Relaxed structures from a DFT study of Mn on Al's site in AlAs (F-43m)

They can include metastable forms and reference structures, such as a clean host or a free molecule. Learned potentials proposed many of the starting structures, and made any amorphous part.

A periodic cell (Al127As128Mn, charge -1, net moment 5 μB), relaxed in HSE06:
256
Lattice="-11.3653 11.3653 11.3653 11.3653 -11.3653 11.3653 11.3653 11.3653 -11.3653" pbc="T T T"
Al 11.393 8.522 -8.522
Al 8.522 11.393 -8.522
As 7.106 7.106 -7.106
As 12.786 7.086 -7.086
As 9.945 9.946 -7.114
As 7.086 12.787 -7.086
Al 5.686 5.686 -5.686
Al 11.368 5.674 -5.674
Al 8.531 8.531 -5.692
Al 5.674 11.368 -5.674
As 7.106 4.264 -4.264
As 12.786 4.254 -4.254
As 4.264 7.107 -4.264
As 9.944 7.104 -4.264
As 7.104 9.945 -4.264
As 4.254 12.786 -4.254
Al 5.681 2.845 -2.845
Al 11.365 2.837 -2.837
Al 17.057 2.834 -2.834
Al 2.845 5.682 -2.845
Al 8.526 5.685 -2.843
Al 14.208 5.68 -2.839
Al 5.685 8.526 -2.843
Al 11.367 8.525 -2.846
Al 2.836 11.365 -2.837
Al 8.525 11.367 -2.846
Al 5.68 14.209 -2.839
Al 2.834 17.057 -2.834
As 1.461 1.461 -1.461
As 7.099 1.42 -1.42
As 12.788 1.418 -1.418
As 18.479 1.419 -1.419
As 4.279 4.279 -1.421
As 9.943 4.262 -1.42
As 15.629 4.261 -1.42
As 1.42 7.099 -1.42
As 7.111 7.111 -1.421
As 12.785 7.104 -1.421
As 4.261 9.944 -1.42
As 9.947 9.947 -1.423
As 1.418 12.788 -1.418
As 7.103 12.785 -1.422
As 4.261 15.629 -1.42
As 1.419 18.479 -1.419
Mn -0.001 0 0
Al 5.669 0 0
Al 11.365 0 0
Al 17.061 0 0
Al 2.843 2.843 -0.028
Al 8.519 2.84 -0.002
Al 14.211 2.84 0.002
Al 0 5.67 0
Al 5.691 5.691 -0.003
Al 11.365 5.683 0
Al 2.84 8.52 -0.002
Al 8.528 8.529 0
Al 0 11.365 0
Al 5.682 11.365 0
Al 2.84 14.211 0.002
Al 0 17.061 0
As 7.099 -1.421 1.421
As 12.788 -1.418 1.418
As 18.479 -1.42 1.42
As 4.251 1.419 1.42
As 9.942 1.418 1.418
As 15.631 1.42 1.421
As 1.419 4.251 1.42
As 7.101 4.261 1.421
As 12.787 4.261 1.42
As -1.421 7.099 1.421
As 4.26 7.101 1.421
As 9.945 7.104 1.422
As 1.418 9.942 1.418
As 7.103 9.945 1.422
As -1.419 12.788 1.418
As 4.261 12.787 1.42
As 1.42 15.632 1.421
As -1.42 18.479 1.419
As 1.461 -1.462 1.461
As -1.462 1.462 1.461
Al 5.681 -2.845 2.845
Al 11.365 -2.837 2.837
Al 17.057 -2.834 2.834
Al 2.843 -0.028 2.843
Al 8.519 -0.002 2.841
Al 14.211 0.002 2.84
Al -0.028 2.843 2.843
Al 5.673 2.834 2.834
Al 11.365 2.837 2.837
Al 17.049 2.845 2.845
Al -2.845 5.681 2.845
Al 2.834 5.674 2.834
Al 8.521 5.68 2.839
Al 14.204 5.685 2.844
Al -0.002 8.52 2.84
Al 5.679 8.522 2.839
Al 11.363 8.525 2.846
Al -2.837 11.365 2.837
Al 2.836 11.365 2.837
Al 8.525 11.363 2.846
Al 0.001 14.211 2.84
Al 5.685 14.204 2.844
Al 2.845 17.049 2.845
Al -2.834 17.057 2.834
As 7.106 -4.265 4.265
As 12.786 -4.254 4.254
As 4.279 -1.421 4.279
As 9.943 -1.42 4.262
As 15.629 -1.421 4.261
As 1.419 1.419 4.251
As 7.101 1.42 4.261
As 12.786 1.42 4.262
As -1.421 4.279 4.279
As 4.259 4.259 4.259
As 9.944 4.254 4.254
As 15.624 4.264 4.265
As -4.265 7.107 4.265
As 1.42 7.101 4.261
As 7.1 7.101 4.259
As 12.785 7.104 4.264
As -1.42 9.944 4.262
As 4.254 9.944 4.254
As 9.944 9.945 4.267
As -4.255 12.786 4.254
As 1.42 12.787 4.262
As 7.104 12.786 4.264
As -1.421 15.629 4.261
As 4.264 15.624 4.265
Al 5.686 -5.687 5.687
Al 11.368 -5.674 5.674
Al 2.845 -2.845 5.682
Al 8.526 -2.844 5.686
Al 14.208 -2.839 5.68
Al 0 0 5.67
Al 5.691 -0.003 5.691
Al 11.365 0 5.683
Al -2.845 2.845 5.682
Al 2.834 2.834 5.674
Al 8.522 2.839 5.68
Al 14.204 2.843 5.686
Al -5.687 5.687 5.687
Al -0.003 5.691 5.691
Al 5.678 5.679 5.679
Al 11.362 5.674 5.674
Al -2.844 8.526 5.686
Al 2.839 8.522 5.68
Al 8.52 8.52 5.684
Al -5.674 11.368 5.674
Al 0 11.365 5.683
Al 5.674 11.362 5.674
Al -2.839 14.209 5.68
Al 2.843 14.204 5.686
As 7.106 -7.106 7.106
As 12.786 -7.086 7.086
As 4.264 -4.265 7.107
As 9.944 -4.264 7.105
As 1.42 -1.421 7.099
As 7.111 -1.421 7.111
As 12.785 -1.422 7.104
As -1.421 1.42 7.099
As 4.26 1.42 7.102
As 9.945 1.421 7.104
As -4.265 4.264 7.107
As 1.42 4.261 7.102
As 7.1 4.259 7.101
As 12.785 4.264 7.104
As -7.107 7.106 7.106
As -1.422 7.111 7.111
As 4.258 7.101 7.101
As 9.944 7.086 7.086
As -4.264 9.945 7.105
As 1.421 9.945 7.104
As 7.086 9.944 7.086
As -7.087 12.786 7.086
As -1.422 12.785 7.104
As 4.263 12.786 7.105
Al 11.393 -8.522 8.522
Al 8.531 -5.692 8.531
Al 5.685 -2.844 8.526
Al 11.367 -2.846 8.525
Al 2.84 -0.002 8.52
Al 8.528 0 8.529
Al -0.002 2.84 8.52
Al 5.679 2.839 8.522
Al 11.363 2.846 8.525
Al -2.844 5.685 8.526
Al 2.839 5.68 8.522
Al 8.52 5.684 8.52
Al -5.692 8.531 8.531
Al 0 8.529 8.529
Al 5.683 8.52 8.52
Al 11.337 8.522 8.522
Al 8.522 11.337 8.522
Al -8.523 11.393 8.522
Al -2.846 11.367 8.525
Al 2.845 11.363 8.525
As 9.946 -7.114 9.946
As 7.104 -4.264 9.945
As 4.261 -1.42 9.944
As 9.947 -1.423 9.947
As 1.418 1.418 9.942
As 7.103 1.421 9.945
As -1.42 4.262 9.944
As 4.254 4.254 9.944
As 9.944 4.266 9.945
As -4.264 7.104 9.945
As 1.421 7.104 9.945
As 7.086 7.086 9.944
As -7.114 9.946 9.946
As -1.423 9.947 9.947
As 4.266 9.945 9.945
As 9.904 9.903 9.904
Al 8.522 8.522 11.337
Al 8.522 -8.522 11.393
Al 5.674 -5.674 11.368
Al 2.836 -2.837 11.365
Al 8.525 -2.846 11.367
Al 0 0 11.365
Al 5.682 0 11.365
Al -2.837 2.837 11.365
Al 2.836 2.836 11.365
Al 8.525 2.846 11.364
Al -5.675 5.674 11.368
Al 0 5.683 11.365
Al 5.674 5.674 11.362
Al -8.522 8.522 11.393
Al -2.846 8.525 11.367
Al 2.845 8.525 11.364
As 7.086 -7.086 12.787
As 4.254 -4.254 12.787
As 1.418 -1.418 12.788
As 7.103 -1.422 12.786
As -1.419 1.418 12.788
As 4.261 1.42 12.787
As -4.255 4.254 12.787
As 1.42 4.261 12.787
As 7.104 4.264 12.786
As -7.086 7.086 12.787
As -1.422 7.104 12.786
As 4.264 7.104 12.786
Al 5.68 -2.839 14.209
Al 2.84 0.002 14.211
Al 0.001 2.84 14.211
Al 5.685 2.843 14.205
Al -2.84 5.68 14.209
Al 2.843 5.685 14.205
As 4.261 -1.421 15.629
As 1.42 1.42 15.632
As -1.421 4.261 15.629
As 4.264 4.264 15.624
Al 2.845 2.845 17.049
Al 2.834 -2.834 17.057
Al 0 0 17.061
Al -2.834 2.834 17.057
As 1.419 -1.419 18.479
As -1.42 1.419 18.479

A periodic cell (Al127As128Mn, charge +1, net moment 3 μB), relaxed in DD-r2SCAN (12.1% exact exchange):
256
Lattice="-11.335 11.335 11.335 11.335 -11.335 11.335 11.335 11.335 -11.335" pbc="T T T"
As 9.914 9.914 -7.08
Al 5.664 5.665 -5.665
Al 8.493 8.493 -5.663
As 7.089 4.253 -4.253
As 12.751 4.254 -4.255
As 4.253 7.089 -4.253
As 9.919 7.085 -4.251
As 7.085 9.919 -4.251
As 4.254 12.752 -4.255
Al 5.677 2.839 -2.833
Al 11.332 2.836 -2.835
Al 16.993 2.838 -2.839
Al 2.839 5.677 -2.833
Al 8.503 5.669 -2.832
Al 14.164 5.672 -2.837
Al 5.668 8.503 -2.832
Al 11.334 8.502 -2.833
Al 2.836 11.333 -2.835
Al 8.502 11.335 -2.833
Al 5.671 14.164 -2.837
Al 2.837 16.993 -2.839
As 7.09 1.42 -1.418
As 12.75 1.419 -1.418
As 1.467 1.468 -1.387
As 4.283 4.284 -1.424
As 9.92 4.254 -1.417
As 15.581 4.253 -1.419
As 1.419 7.091 -1.418
As 7.097 7.097 -1.419
As 12.751 7.086 -1.417
As 4.253 9.921 -1.417
As 9.921 9.922 -1.418
As 1.419 12.75 -1.418
As 7.086 12.752 -1.417
As 4.252 15.582 -1.419
Al 5.681 0.004 0.001
Al 11.334 0 -0.001
Al 8.506 2.837 0.001
Al 14.162 2.837 -0.001
Al 2.883 2.883 0
Al 0.003 5.682 0.001
Al 5.689 5.689 0.005
Al 11.334 5.671 0.001
Al 2.837 8.506 0.001
Al 8.508 8.509 0.003
Al -0.001 11.335 -0.001
Al 5.67 11.335 0.001
Al 2.837 14.163 -0.001
As 1.443 -1.442 1.446
As 7.091 -1.417 1.415
As 12.749 -1.419 1.417
As -1.442 1.443 1.446
As 4.269 1.433 1.412
As 9.92 1.418 1.417
As 15.578 1.417 1.415
As 1.432 4.27 1.412
As 7.093 4.258 1.418
As 12.75 4.254 1.419
As 4.258 7.094 1.417
As 9.921 7.089 1.419
As 1.418 9.92 1.417
As 7.088 9.922 1.419
As -1.419 12.75 1.417
As 4.253 12.751 1.419
As 1.416 15.578 1.415
Al 5.673 -2.829 2.828
Al 11.333 -2.836 2.835
Al 2.851 0.037 2.832
Al 8.506 0.001 2.834
Al 14.163 -0.001 2.834
Al 19.818 -0.037 2.831
Al 5.682 2.846 2.839
Al 11.335 2.836 2.835
Al 16.996 2.829 2.828
Al 0.036 2.852 2.832
Al -2.83 5.674 2.828
Al 2.845 5.683 2.839
Al 8.507 5.673 2.837
Al 14.167 5.669 2.835
Al 0.001 8.507 2.834
Al 5.672 8.508 2.837
Al 11.336 8.503 2.837
Al -2.836 11.334 2.835
Al 2.835 11.336 2.835
Al 8.503 11.336 2.837
Al -0.002 14.163 2.834
Al 5.668 14.168 2.835
Al 2.829 16.996 2.828
Al -0.037 19.819 2.831
As 7.083 -4.25 4.25
As 4.25 -1.417 4.244
As 15.58 -1.418 4.249
As 7.089 1.418 4.25
As 18.419 1.417 4.243
As -1.418 4.251 4.244
As 15.586 4.25 4.25
As -4.251 7.084 4.25
As 1.417 7.09 4.25
As -1.418 15.58 4.25
As 4.25 15.586 4.25
As 1.417 18.42 4.243
As 12.75 -4.253 4.254
As 9.919 -1.417 4.251
As 1.42 1.421 4.256
As 12.75 1.417 4.251
As 4.254 4.254 4.25
As 9.919 4.252 4.253
As 7.085 7.086 4.252
As 12.752 7.087 4.257
As -1.418 9.92 4.251
As 4.252 9.919 4.253
As 9.919 9.92 4.256
As -4.253 12.751 4.254
As 1.416 12.75 4.251
As 7.087 12.752 4.257
Al 5.665 -5.665 5.665
Al 11.331 -5.666 5.67
Al 2.828 -2.828 5.664
Al 8.5 -2.83 5.665
Al 14.165 -2.834 5.669
Al 0 0 5.669
Al 5.669 0.009 5.666
Al 11.334 0 5.668
Al 17 -0.009 5.665
Al -2.829 2.828 5.663
Al 2.841 2.842 5.673
Al 8.504 2.834 5.669
Al 14.169 2.83 5.665
Al -5.666 5.665 5.665
Al 0.008 5.669 5.666
Al 5.67 5.67 5.67
Al 11.338 5.666 5.669
Al -2.831 8.501 5.665
Al 2.833 8.505 5.669
Al 8.501 8.502 5.668
Al -5.667 11.331 5.67
Al -0.001 11.335 5.668
Al 5.665 11.339 5.669
Al -2.834 14.165 5.669
Al 2.83 14.169 5.665
Al -0.009 17.001 5.665
As 7.083 -7.084 7.086
As 12.757 -7.081 7.089
As 4.247 -4.248 7.079
As 9.917 -4.247 7.084
As 1.415 -1.416 7.083
As 7.081 -1.417 7.081
As 12.751 -1.415 7.084
As -1.416 1.416 7.083
As 4.249 1.416 7.084
As 9.918 1.415 7.084
As -4.248 4.248 7.079
As 1.415 4.25 7.084
As 7.081 4.245 7.082
As 12.752 4.247 7.084
As -7.084 7.084 7.086
As -1.417 7.081 7.081
As 4.245 7.082 7.082
As 9.911 7.08 7.088
As -4.247 9.918 7.084
As 1.415 9.918 7.085
As 7.08 9.912 7.088
As -7.082 12.758 7.089
As -1.416 12.752 7.084
As 4.246 12.752 7.084
Al 11.337 -8.494 8.508
Al 8.496 -5.658 8.496
Al 5.662 -2.829 8.498
Al 11.334 -2.829 8.501
Al 2.832 0 8.502
Al 8.498 0.002 8.5
Al 0 2.833 8.502
Al 5.665 2.832 8.503
Al 11.335 2.829 8.501
Al -2.83 5.663 8.498
Al 2.831 5.666 8.503
Al 8.495 5.658 8.502
Al -5.659 8.497 8.496
Al 0.002 8.499 8.5
Al 5.657 8.496 8.502
Al 11.33 8.493 8.507
Al -8.494 11.337 8.508
Al -2.83 11.334 8.501
Al 2.829 11.336 8.501
Al 8.492 11.331 8.507
As 9.922 -7.073 9.917
As 7.082 -4.246 9.916
As 4.248 -1.416 9.918
As 9.915 -1.415 9.917
As 1.413 1.413 9.917
As 7.081 1.414 9.918
As -1.417 4.249 9.918
As 4.237 4.237 9.916
As 9.915 4.244 9.917
As -4.247 7.082 9.916
As 1.414 7.081 9.918
As 7.05 7.051 9.911
As 12.746 7.073 9.917
As -7.073 9.923 9.917
As -1.416 9.916 9.917
As 4.243 9.915 9.917
As 9.867 9.868 9.947
As 7.073 12.747 9.917
Al 8.488 -8.488 11.301
Al 5.663 -5.664 11.326
Al 2.833 -2.833 11.334
Al 8.497 -2.828 11.334
Al -0.001 0 11.336
Al 5.664 0 11.336
Al -2.834 2.833 11.334
Al 2.826 2.826 11.338
Al 8.497 2.829 11.336
Al 5.645 5.646 11.339
Al -5.665 5.664 11.326
Al 0 5.664 11.336
Al 11.33 5.653 11.336
Al -8.489 8.488 11.301
Al -2.828 8.498 11.334
Al 2.828 8.498 11.336
Al 8.451 8.452 11.334
Al 5.653 11.331 11.336
As 9.902 7.066 12.747
As 7.065 9.902 12.747
As 7.084 -7.084 12.754
As 4.251 -4.251 12.754
As 9.917 -4.243 12.75
As 1.417 -1.417 12.754
As 7.08 -1.415 12.754
As -1.418 1.417 12.754
As 4.246 1.413 12.754
As 1.413 4.246 12.754
As 7.076 4.241 12.753
As -4.252 4.251 12.754
As -7.085 7.084 12.754
As -1.416 7.081 12.754
As 4.241 7.077 12.753
Al 5.665 -2.833 14.17
Al 2.831 -0.001 14.172
Al -0.002 2.832 14.172
Al 5.661 2.827 14.172
Al -2.833 5.666 14.17
Al 2.827 5.662 14.172
Al 8.489 5.652 14.173
Al 5.652 8.489 14.173
As 4.247 -1.417 15.592
As 1.415 1.415 15.59
As -1.418 4.247 15.592
As 4.248 4.249 15.588
As 7.08 7.081 15.585
Al 2.831 -2.832 17.01
Al -0.001 0 17.006
Al -2.833 2.832 17.01
Al 2.832 2.833 17.003
As 1.41 -1.411 18.438
As -1.412 1.411 18.438
Mn -0.001 -0.001 22.628

A periodic cell (Al127As128Mn, net moment 4 μB), relaxed in DD-r2SCAN (12.1% exact exchange):
256
Lattice="-11.335 11.335 11.335 11.335 -11.335 11.335 11.335 11.335 -11.335" pbc="T T T"
Al 11.293 8.498 -8.498
As 7.082 7.085 -7.084
As 12.748 7.09 -7.09
As 9.903 9.926 -7.076
As 7.062 12.756 -7.063
Al 5.667 5.668 -5.668
Al 11.328 5.668 -5.668
Al 8.494 8.501 -5.662
Al 5.654 11.335 -5.656
As 7.088 4.254 -4.253
As 12.752 4.253 -4.253
As 4.251 7.087 -4.252
As 9.917 7.086 -4.249
As 7.08 9.919 -4.246
As 4.242 12.752 -4.242
Al 5.669 2.838 -2.838
Al 11.334 2.835 -2.834
Al 17.012 2.826 -2.826
Al 2.837 5.67 -2.834
Al 8.502 5.668 -2.833
Al 14.17 5.667 -2.834
Al 5.666 8.502 -2.831
Al 11.335 8.501 -2.832
Al 2.828 11.333 -2.829
Al 8.5 11.336 -2.833
Al 5.666 14.168 -2.832
As 1.485 1.427 -1.427
As 7.084 1.419 -1.419
As 12.753 1.418 -1.418
As 18.434 1.408 -1.408
As 15.589 4.248 -1.418
As 4.271 4.272 -1.42
As 9.919 4.251 -1.417
As 1.416 7.083 -1.416
As 7.092 7.093 -1.417
As 12.753 7.083 -1.417
As 4.249 9.918 -1.414
As 9.919 9.921 -1.417
As 1.414 12.752 -1.414
As 7.083 12.752 -1.415
As 4.248 15.585 -1.417
Al 5.668 0.002 -0.002
Al 11.335 0.001 0
Al 17.005 -0.003 0.004
Al 8.501 2.834 -0.001
Al 14.17 2.833 0
Al 2.849 2.856 -0.017
Al 0.003 5.664 0.004
Al 5.678 5.68 0.001
Al 11.335 5.667 0.001
Al 2.832 8.5 0
Al 8.505 8.506 0.002
Al -0.001 11.334 0
Al 5.667 11.334 0.001
Al 2.833 14.167 0.001
As 7.085 -1.415 1.415
As 12.752 -1.417 1.417
As 18.421 -1.419 1.419
As 4.257 1.431 1.41
As 9.917 1.415 1.415
As 15.586 1.417 1.417
As 1.418 4.248 1.419
As 12.752 4.25 1.416
As 7.087 4.254 1.416
As -1.417 7.083 1.417
As 4.251 7.086 1.418
As 9.919 7.086 1.417
As 1.416 9.917 1.417
As 7.085 9.919 1.418
As -1.415 12.752 1.415
As 4.251 12.752 1.419
As 1.414 15.585 1.415
As 1.453 -1.453 1.455
As -1.427 1.426 1.487
Al 5.665 -2.828 2.828
Al 11.335 -2.834 2.834
Al 17.002 -2.832 2.832
Al 2.836 0.042 2.838
Al 8.502 -0.001 2.834
Al 14.169 0 2.834
Al 5.671 2.84 2.835
Al 11.336 2.829 2.829
Al 16.999 2.835 2.838
Al -2.835 5.67 2.838
Al 2.831 5.668 2.832
Al 8.503 5.668 2.833
Al 14.168 5.668 2.833
Al -0.001 8.5 2.834
Al 5.666 8.502 2.834
Al 11.334 8.502 2.835
Al -2.83 11.334 2.829
Al 2.833 11.334 2.834
Al 8.501 11.335 2.836
Al 0 14.167 2.834
Al 5.667 14.169 2.836
Al 2.827 17.004 2.828
Al 19.813 0.016 2.85
Al -0.017 2.856 2.85
As 7.08 -4.249 4.249
As 4.244 -1.413 4.245
As 7.085 1.417 4.249
As 12.751 1.415 4.25
As 9.917 4.242 4.243
As 7.082 7.083 4.248
As 12.752 7.084 4.249
As -1.415 9.918 4.25
As -4.243 12.752 4.243
As -1.417 15.585 4.249
As 4.249 15.59 4.249
As 12.75 -4.251 4.252
As 9.917 -1.418 4.252
As 15.583 -1.418 4.252
As 1.409 1.431 4.259
As -1.421 4.272 4.272
As 4.25 4.252 4.251
As 15.582 4.252 4.252
As -4.253 7.087 4.252
As 1.417 7.086 4.252
As 4.251 9.919 4.252
As 9.917 9.919 4.252
As 1.418 12.752 4.252
As 7.086 12.753 4.255
Al 5.668 -5.669 5.669
Al 11.335 -5.669 5.669
Al 2.827 -2.828 5.666
Al 8.5 -2.835 5.668
Al 14.167 -2.833 5.667
Al -0.003 0.002 5.669
Al 5.666 0.006 5.667
Al 11.335 -0.001 5.668
Al -2.839 2.838 5.671
Al 2.834 2.84 5.673
Al 8.501 2.833 5.667
Al 14.167 2.832 5.667
Al -5.669 5.668 5.668
Al 0 5.68 5.679
Al 5.666 5.668 5.667
Al 11.335 5.656 5.655
Al -2.832 8.502 5.667
Al 2.833 8.502 5.667
Al 8.5 8.498 5.665
Al -5.657 11.335 5.655
Al 0 11.334 5.668
Al 5.668 11.335 5.669
Al -2.833 14.168 5.667
Al 2.835 14.169 5.668
As 7.087 -7.088 7.088
As 12.755 -7.084 7.085
As 9.916 -4.255 7.087
As 4.249 -4.249 7.081
As 1.414 -1.415 7.086
As 7.081 -1.418 7.082
As 12.75 -1.418 7.086
As -1.42 1.419 7.085
As 4.248 1.417 7.086
As 9.917 1.416 7.084
As 7.081 4.246 7.082
As 12.75 4.247 7.081
As -4.254 4.254 7.089
As 1.415 4.254 7.088
As -7.085 7.085 7.083
As -1.418 7.093 7.093
As 4.247 7.083 7.083
As 9.914 7.063 7.063
As -4.248 9.919 7.081
As 1.418 9.919 7.086
As 7.084 9.914 7.084
As -7.064 12.756 7.063
As -1.416 12.752 7.084
As 4.254 12.753 7.087
Al 11.356 -8.514 8.514
Al 8.508 -5.678 8.509
Al 5.667 -2.836 8.501
Al 11.334 -2.836 8.502
Al 2.833 -0.001 8.503
Al 8.5 0 8.501
Al -0.002 2.834 8.502
Al 5.666 2.833 8.502
Al 11.333 2.834 8.501
Al -2.834 5.669 8.503
Al 2.832 5.668 8.504
Al 8.496 5.665 8.497
Al 14.168 5.663 8.496
Al -5.664 8.501 8.496
Al 0.001 8.506 8.506
Al 5.664 8.498 8.501
Al 11.317 8.486 8.479
Al -2.834 11.336 8.501
Al 2.835 11.335 8.502
Al 8.513 11.313 8.514
As 9.926 -7.1 9.927
As 7.086 -4.255 9.917
As 4.251 -1.418 9.918
As 9.916 -1.418 9.917
As 1.414 1.415 9.918
As 7.083 1.416 9.918
As 4.242 4.243 9.918
As -1.418 4.251 9.92
As 9.915 4.251 9.916
As -4.251 7.086 9.918
As 1.416 7.086 9.92
As 7.062 7.063 9.915
As 12.743 7.077 9.904
As 9.907 9.849 9.908
As -7.078 9.926 9.904
As -1.418 9.921 9.92
As 4.251 9.919 9.918
Mn 11.317 -11.317 11.318
Al 5.669 -5.67 11.335
Al 2.833 -2.834 11.336
Al 8.501 -2.836 11.335
Al -0.001 0.001 11.336
Al 5.667 -0.001 11.336
Al -2.836 2.835 11.335
Al 2.829 2.829 11.337
Al 8.5 2.834 11.334
Al -5.669 5.669 11.329
Al 0 5.667 11.336
Al 5.655 5.657 11.336
Al 11.332 5.667 11.333
Al -8.5 8.499 11.294
Al -2.833 8.501 11.336
Al 2.835 8.502 11.335
Al 8.478 8.486 11.318
Al 8.514 -8.515 11.357
As -7.091 7.091 12.749
As 9.903 7.077 12.745
As 7.084 -7.085 12.756
As 4.251 -4.252 12.751
As 1.416 -1.417 12.753
As 7.085 -1.418 12.751
As -1.419 1.418 12.753
As 4.249 1.415 12.752
As 1.415 4.25 12.753
As 7.08 4.247 12.751
As -4.254 4.254 12.753
As -1.418 7.084 12.754
As 4.248 7.084 12.753
Al 5.666 -2.833 14.168
Al 2.833 0 14.17
Al -0.001 2.834 14.171
Al 5.666 2.832 14.168
Al -2.835 5.667 14.171
Al 2.832 5.668 14.169
Al 8.495 5.663 14.17
As 4.251 -1.418 15.584
As 1.416 1.417 15.587
As -1.419 4.248 15.59
As 4.251 4.252 15.583
Al 2.831 -2.832 17.002
Al 0.003 -0.003 17.006
Al -2.827 2.827 17.013
Al 2.837 2.835 17
As 1.418 -1.419 18.422
As -1.409 1.408 18.434
Al 2.849 0.017 19.814
